Simulation summary

MoCrC2 (P4/mmm, tetragonal); DFT-r2SCAN; ΔHf: 0.04 eV per atom
YSc2N3 (I4/mmm, tetragonal); DFT-PBE; ΔHf: -1.87 eV per atom
V3Ga3As8 (P-6, hexagonal); DFT-PBEsol; ΔHf: 0.13 eV per atom
rock-salt vanadium monohydride (Fm-3m, cubic); DFT-PBEsol; ΔHf: -0.25 eV per atom
TiZr2HfO8 (P2, monoclinic), P2 order with 25% unlike pairs; WC (remark: doubtful: it includes the strain energy of another functional's geometry); ΔHf: -3.41 eV per atom
Ag2Cr6NaO12 (P-3, trigonal); PBE+U; ΔHf: -1.85 eV per atom
Sn2Cu3Co3 (R3m, rhombohedral); PET-OMat-S (machine-learned potential); ΔHf: 0.12 eV per atom
Al2Co2Y2O9 (Pbam, orthorhombic); PBE+U; ΔHf: -2.79 eV per atom
NbTaK2O6 (P4/mmm, tetragonal); DFT-PBEsol; ΔHf: -2.70 eV per atom
RhCo6Ni5 (P3m1); optB88-vdW (remark: doubtful: it includes the strain energy of another functional's geometry); ΔHf: 0.03 eV per atom
Y2CsCAs (P4mm, tetragonal); PET-MAD-S 1.6 (machine-learned potential); ΔHf: -0.52 eV per atom
Pb2CGe (P3m1, trigonal); DFT-r2SCAN (remark: doubtful: it includes the strain energy of another functional's geometry); ΔHf: 1.00 eV per atom